First-principles data

Q: What does GGA-PBE give for CuGaPCl [R3m] (+4.5% uniaxial strain along [0001])?
A: The mean transverse strain is -0.727 %.

Task: estimate the GGA-PBEsol result for ZrTaC2 [R-3m] (+2.4% uniaxial strain along [0001]).
Answer: mean transverse strain -0.563 %

Task: estimate the GGA-PBEsol result for GaAl2As3 [P3m1] (+0.8% uniaxial strain along [1-100]).
Answer: mean transverse strain -0.197 %

Q: What does rev-vdW-DF2 give for MoSSe [P-6m2] (+3% uniaxial strain along [11-20])?
A: The mean transverse strain is -0.613 %.

Q: What does r2SCAN meta-GGA give for rhombohedral LiNbO3 [R3c] (-1% uniaxial strain along [1-100])?
A: The mean transverse strain is 0.240 %.

Q: What does GGA-PBEsol give for alpha-GeTe (-1.2% uniaxial strain along [0001])?
A: The mean transverse strain is 0.268 %.

Q: What does GGA-PBEsol give for ScAlO3 [R3m] (+2% uniaxial strain along [11-20])?
A: The mean transverse strain is -0.673 %.

Q: What does DFT-LDA give for Sn2GeSi [R3m] (-1% uniaxial strain along [0001])?
A: The mean transverse strain is 0.292 %.

Task: estimate the GGA-PBEsol result for HgZn3S3Se [P3m1] (+3% uniaxial strain along [1-100]).
Answer: mean transverse strain -0.910 %

Task: estimate the PBE+D3(BJ) result for W2MoReSe8 [P3m1] (+1% uniaxial strain along [1-100]).
Answer: mean transverse strain -0.181 %

Q: What does GGA-PBEsol give for Sr2TiCoO6 [P4/mmm] (+1.5% uniaxial strain along [001])?
A: The mean transverse strain is -0.383 %.

Q: What does GGA-PBEsol give for RuCo [P3m1] (+1.6% uniaxial strain along [0001])?
A: The mean transverse strain is -0.345 %.

Q: What does PBE+D3(BJ) give for Nb2W2S7Se [P3m1] (+1.5% uniaxial strain along [1-100])?
A: The mean transverse strain is -0.268 %.

Q: What does GGA-PBEsol give for PbHfO3 [P4mm] (+0.8% uniaxial strain along [001])?
A: The mean transverse strain is -0.226 %.

Task: estimate the GGA-PBEsol result for TaNi3Cu3Ga [Pmmm] (-0.8% uniaxial strain along [100]) (remark: doubtful).
Answer: mean transverse strain 0.365 %

Q: What does GGA-PBE give for double perovskite La2CrFeO6 [R-3] (-2% uniaxial strain along [0001]) (remark: not the ground state)?
A: The mean transverse strain is 0.537 %.

Task: estimate the GGA-PBEsol result for CuGaCr2Se6 [R3] (+0.5% uniaxial strain along [0001]).
Answer: mean transverse strain -0.082 %

Q: What does GGA-PBEsol give for Fe2PtNi5 [P4/mmm] (+1% uniaxial strain along [001])?
A: The mean transverse strain is -0.354 %.

Q: What does GGA-PBEsol give for Ga2AlN3 [P3m1] (-2% uniaxial strain along [11-20])?
A: The mean transverse strain is 0.486 %.

Q: What does rev-vdW-DF2 give for Ge2Au2Te5 [P-3m1] (-0.8% uniaxial strain along [1-100])?
A: The mean transverse strain is 0.292 %.

Q: What does GGA-PBE give for LaMn2Si2 [I4/mmm] (+1.5% uniaxial strain along [110])?
A: The mean transverse strain is -0.390 %.

Task: estimate the GGA-PBE result for Li8HfO6 [R-3] (+2% uniaxial strain along [0001]).
Answer: mean transverse strain -0.446 %

Q: What does GGA-PBEsol give for TaNbCo6 [P-6m2] (-2.4% uniaxial strain along [0001])?
A: The mean transverse strain is 0.641 %.

Q: What does GGA-PBEsol give for trigonal LaSc3B4O12 (-2% uniaxial strain along [1-100])?
A: The mean transverse strain is 0.789 %.